First-principles data

PET-OMAD-S (machine-learned potential) gives SrAuSn2Ge [I4mm] (remark: without LO-TO splitting) a highest zone-center phonon of 204 cm⁻¹.